First-principles data

According to r²SCAN+rVV10, the magnesium cobalt sulfide MgCoS2 (space group P21/m) has a mean atomic volume of 16.5 A^3/atom.